Compound; Symmetry; Case; Method; Electron band mass [m₀]
orthorhombic BiHf2KO6; Pmm2; -3% strain applied along the [010] axis; SCAN; 0.57